NbSe2, ultrathin sheet / r²SCAN / work function: 5.71 eV
RuCoNiSi6 in I4mm, no. 107 / PET-OMat-S (machine-learned potential) / lowest optical phonon at the zone centre (negative if imaginary): 117.0 cm⁻¹